crystal	symmetry	theory	result
Lu2O2IBr	P4/nmm	rev-vdW-DF2	heat of formation -2.8 eV/atom
Rb4CaSb2	R-3m	r²SCAN+rVV10	calculated energy band gap 0.3 eV
SrMg5SbAs3	P3m1	r²SCAN+rVV10	density ρ 3.83 g cm⁻³; ΔE vs. competing phases 33 meV atom⁻¹; cohesive energy 3.18 eV/atom
Li4Cd3ZnP4	P-4m2	r2SCAN	cell volume per atom 18 A^3/atom
Ti2O3	C2/m	r²SCAN+rVV10	width of the transparency window above the lowest plasmon 0.00 eV; energy width of the hyperbolic regime 0.53 eV; chroma C* 5; CIE L* 72; CIE a* 1; CIELAB b* 5
MgAs2O6	P-31m	r2SCAN	electronic dielectric constant 3.45; frequency of the lowest Γ-point optical mode 196 1/cm; highest zone-centre phonon wavenumber with the longitudinal-optical (LO) correction 793 1/cm
NaWO3(OH)·H2O	P21	r²SCAN+rVV10	cell volume per atom 10 A^3/atom
TlBH4	P63mc	r2SCAN	magnetic moment 0.0 μB/atom
SrPd2Sb2	P4/nmm	r2SCAN	solar absorptivity of a planar surface 39 %; plasmonic figure of merit −ε′/ε″ at 633 nm 0.87; 633 nm reflectivity 62 %; daylight transmittance at a film thickness of 10 nm 57 %; reflectivity difference ΔR between polarisations at λ = 633 nm 4 points
LiCuS	P63/mmc	r²SCAN+rVV10 with independent particles and HSE06's gap	ε∞ (IPA) 6.60; difference in optical absorption threshold between polarizations 1.77 eV; maximum theoretical power conversion efficiency (PCE) of a solar absorber layer 500 nm thick 18.6 %; absorption coefficient at 589 nm 0.00 per μm
LiAgF4	C2/m	HSE06	calculated smallest valence-to-conduction band separation at the same k-point 3.21 eV
Cs2PbF4	I4/mmm	r2SCAN	magnetic moment 0.0 μB/atom